According to r2SCAN+rVV10 shifted to the HSE06 gap, triclinic C14H12CdN8S2 (#2) has a refractive index at long wavelengths of 1.87, an electronic permittivity of 3.48, a refractive index at 589 nm of 1.95, a birefringence at long wavelengths of 0.478, a birefringence at 589 nm of 0.601 and a Abbe number of 12.

According to r2SCAN+rVV10 shifted to the HSE06 gap, rhombohedral PtY7Br12 (#148) has a refractive index at long wavelengths of 2.75, an electronic permittivity of 7.57, a refractive index at 589 nm of 2.56, a birefringence at long wavelengths of 0.388, a birefringence at 589 nm of 1.084 and an onset of direct absorption at 1 per μm of 0.80 eV.

According to r2SCAN+rVV10 shifted to the HSE06 gap, monoclinic ZrBaCl6 (#15) has a refractive index at long wavelengths of 1.84, an electronic permittivity of 3.40, a refractive index at 589 nm of 1.89, a birefringence at long wavelengths of 0.036, a birefringence at 589 nm of 0.042 and a Abbe number of 27.

According to r2SCAN shifted to the HSE06 gap, Cs2CuF8 (C2/m) has a refractive index at long wavelengths of 1.63, an electronic permittivity of 2.67, a refractive index at 589 nm of 1.74, a birefringence at long wavelengths of 0.103, a birefringence at 589 nm of 0.178 and an onset of direct absorption at 1 per μm of 2.14 eV.

At the r2SCAN+U shifted to the HSE06 gap level, orthorhombic FeAgF4 (#63) shows a refractive index at long wavelengths of 1.64, an electronic permittivity of 2.69, a refractive index at 589 nm of 1.68, a birefringence at long wavelengths of 0.061, a birefringence at 589 nm of 0.078 and a Abbe number of 22.

At the r2SCAN+rVV10 shifted to the HSE06 gap level, CsLiS (P4/nmm) shows a refractive index at long wavelengths of 1.99, an electronic permittivity of 3.97, a refractive index at 589 nm of 2.06, a birefringence at long wavelengths of 0.005, a birefringence at 589 nm of 0.009 and a Abbe number of 20.

At the r2SCAN+rVV10 shifted to the HSE06 gap level, monoclinic NpMg2Rb3S6 (#12) shows a refractive index at long wavelengths of 2.23, an electronic permittivity of 4.96, a refractive index at 589 nm of 2.44, a birefringence at long wavelengths of 0.135, a birefringence at 589 nm of 0.255 and an onset of direct absorption at 1 per μm of 2.23 eV.

At the r2SCAN shifted to the HSE06 gap level, trigonal Ir2Ra3H12 (#164) shows a refractive index at long wavelengths of 1.98, an electronic permittivity of 3.92, a refractive index at 589 nm of 2.03, a birefringence at long wavelengths of 0.014, a birefringence at 589 nm of 0.015 and a Abbe number of 28.

According to r2SCAN+rVV10 shifted to the HSE06 gap, tetragonal BiYbK (#129) has a refractive index at long wavelengths of 2.71, an electronic permittivity of 7.33, a refractive index at 589 nm of 2.76, a birefringence at long wavelengths of 0.206, a birefringence at 589 nm of 0.171 and an onset of direct absorption at 1 per μm of 1.35 eV.

According to r2SCAN shifted to the HSE06 gap, monoclinic GdVO8Se2 (#11) has a refractive index at long wavelengths of 2.15, an electronic permittivity of 4.61, a refractive index at 589 nm of 2.27, a birefringence at long wavelengths of 0.272, a birefringence at 589 nm of 0.406 and a Abbe number of 9.2.

According to r2SCAN+rVV10 shifted to the HSE06 gap, rhombohedral Pu3NpRb3S8 (#166) has a refractive index at long wavelengths of 2.24, an electronic permittivity of 5.00, a refractive index at 589 nm of 2.66, a birefringence at long wavelengths of 0.345, a birefringence at 589 nm of 0.836 and an onset of direct absorption at 1 per μm of 2.07 eV.

At the r2SCAN shifted to the HSE06 gap with spin–orbit coupling level, Mg3BiSb (P-1) shows a refractive index at long wavelengths of 3.12, an electronic permittivity of 9.73, a refractive index at 589 nm of 3.86, a birefringence at long wavelengths of 0.081, a birefringence at 589 nm of 0.368 and an onset of direct absorption at 1 per μm of 1.31 eV.

At the r2SCAN shifted to the HSE06 gap level, β-Cu2P2O7 shows a refractive index at long wavelengths of 1.76, an electronic permittivity of 3.08, a refractive index at 589 nm of 1.79, a birefringence at long wavelengths of 0.190, a birefringence at 589 nm of 0.219 and a Abbe number of 31.

According to r2SCAN+U shifted to the HSE06 gap, colquiriite-type CrCaLiF6 has a refractive index at long wavelengths of 1.47, an electronic permittivity of 2.17, a refractive index at 589 nm of 1.48, a birefringence at long wavelengths of 0.006, a birefringence at 589 nm of 0.006 and a Abbe number of 80.

According to r2SCAN shifted to the HSE06 gap, monoclinic ScTl2F5 (#15) has a refractive index at long wavelengths of 1.77, an electronic permittivity of 3.13, a refractive index at 589 nm of 1.81, a birefringence at long wavelengths of 0.042, a birefringence at 589 nm of 0.047 and a Abbe number of 30.

When K2Mg(SO4)2·6H2O (P21/c) is measured, the refractive index is 1.4629 (picromerite, at 589 nm, anisotropic crystal) and the size of the birefringence is 0.015 (picromerite). At the r2SCAN shifted to the HSE06 gap level, schoenite (K2Mg(SO4)2·6H2O) shows a refractive index at long wavelengths of 1.49, an electronic permittivity of 2.21, a refractive index at 589 nm of 1.49, a birefringence at long wavelengths of 0.012, a birefringence at 589 nm of 0.012 and a Abbe number of 87.

At the r2SCAN+rVV10 shifted to the HSE06 gap level, trigonal ScPbRbCl6 (#163) shows a refractive index at long wavelengths of 1.76, an electronic permittivity of 3.11, a refractive index at 589 nm of 1.80, a birefringence at long wavelengths of 0.062, a birefringence at 589 nm of 0.072 and a Abbe number of 27.

At the r2SCAN+U shifted to the HSE06 gap level, Ca2BiMnO6 (Cmc21) shows a refractive index at long wavelengths of 2.05, an electronic permittivity of 4.21, a refractive index at 589 nm of 2.13, a birefringence at long wavelengths of 0.101, a birefringence at 589 nm of 0.107 and a Abbe number of 15.

At the r2SCAN+rVV10 shifted to the HSE06 gap level, monoclinic Hg2O4N (#14) shows a refractive index at long wavelengths of 2.12, an electronic permittivity of 4.51, a refractive index at 589 nm of 2.25, a birefringence at long wavelengths of 0.346, a birefringence at 589 nm of 0.437 and an onset of direct absorption at 1 per μm of 2.98 eV.

At the r2SCAN shifted to the HSE06 gap level, orthorhombic NaCl3 (#62) shows a refractive index at long wavelengths of 1.98, an electronic permittivity of 3.93, a refractive index at 589 nm of 2.09, a birefringence at long wavelengths of 0.711, a birefringence at 589 nm of 0.858 and a Abbe number of 12.

According to r2SCAN+rVV10 shifted to the HSE06 gap, UI3Cl (C2/m) has a refractive index at long wavelengths of 2.21, an electronic permittivity of 4.87, a refractive index at 589 nm of 2.43, a birefringence at long wavelengths of 0.121, a birefringence at 589 nm of 0.173 and an onset of direct absorption at 1 per μm of 2.21 eV.

According to r2SCAN shifted to the HSE06 gap, monoclinic PtBiSr2O6 (#12) has a refractive index at long wavelengths of 2.35, an electronic permittivity of 5.52, a refractive index at 589 nm of 3.63, a birefringence at long wavelengths of 0.419, a birefringence at 589 nm of 3.132 and an onset of direct absorption at 1 per μm of 1.87 eV.

At the r2SCAN shifted to the HSE06 gap level, orthorhombic DyNaSiO4 (#62) shows a refractive index at long wavelengths of 1.67, an electronic permittivity of 2.79, a refractive index at 589 nm of 1.69, a birefringence at long wavelengths of 0.031, a birefringence at 589 nm of 0.033 and a Abbe number of 61.

According to r2SCAN shifted to the HSE06 gap, rhombohedral VMg2Y3S8 (#166) has a refractive index at long wavelengths of 2.24, an electronic permittivity of 5.02, a refractive index at 589 nm of 2.37, a birefringence at long wavelengths of 0.066, a birefringence at 589 nm of 0.136 and an onset of direct absorption at 1 per μm of 2.39 eV.

At the r2SCAN shifted to the HSE06 gap with spin–orbit coupling level, tetragonal ZnBiO2F (#99) shows a refractive index at long wavelengths of 2.03, an electronic permittivity of 4.10, a refractive index at 589 nm of 2.09, a birefringence at long wavelengths of 0.163, a birefringence at 589 nm of 0.183 and an onset of direct absorption at 1 per μm of 3.59 eV.

According to r2SCAN+rVV10 shifted to the HSE06 gap, monoclinic C8H8Cl2N2 (#14) has a refractive index at long wavelengths of 1.79, an electronic permittivity of 3.21, a refractive index at 589 nm of 1.84, a birefringence at long wavelengths of 0.332, a birefringence at 589 nm of 0.385 and a Abbe number of 20.

According to r2SCAN+rVV10 shifted to the HSE06 gap, trigonal Pd2MnO6 (#162) has a refractive index at long wavelengths of 2.79, an electronic permittivity of 7.81, a refractive index at 589 nm of 3.03, a birefringence at long wavelengths of 0.665, a birefringence at 589 nm of 0.778 and a Abbe number of 9.3.

At the r2SCAN shifted to the HSE06 gap level, orthorhombic AlSrTlF6 (#74) shows a refractive index at long wavelengths of 1.55, an electronic permittivity of 2.41, a refractive index at 589 nm of 1.57, a birefringence at long wavelengths of 0.008, a birefringence at 589 nm of 0.010 and a Abbe number of 50.

At the r2SCAN+rVV10 shifted to the HSE06 gap level, Ge4SeS3 (Pm) shows a refractive index at long wavelengths of 3.55, an electronic permittivity of 12.6, a refractive index at 589 nm of 4.56, a birefringence at long wavelengths of 1.162, a birefringence at 589 nm of 2.840 and an onset of direct absorption at 1 per μm of 1.15 eV.

At the r2SCAN shifted to the HSE06 gap with spin–orbit coupling level, monoclinic Bi2Ca6AsP (#14) shows a refractive index at long wavelengths of 3.05, an electronic permittivity of 9.30, a refractive index at 589 nm of 3.96, a birefringence at long wavelengths of 0.087, a birefringence at 589 nm of 0.080 and an onset of direct absorption at 1 per μm of 1.28 eV.

According to r2SCAN+rVV10 shifted to the HSE06 gap, K2PdI2Br2 (Pmm2) has a refractive index at long wavelengths of 1.94, an electronic permittivity of 3.77, a refractive index at 589 nm of 2.07, a birefringence at long wavelengths of 0.348, a birefringence at 589 nm of 0.490 and an onset of direct absorption at 1 per μm of 2.69 eV.

At the r2SCAN+rVV10 shifted to the HSE06 gap level, KNpCl6 (P-31c) shows a refractive index at long wavelengths of 1.81, an electronic permittivity of 3.26, a refractive index at 589 nm of 1.87, a birefringence at long wavelengths of 0.021, a birefringence at 589 nm of 0.030 and an onset of direct absorption at 1 per μm of 2.95 eV.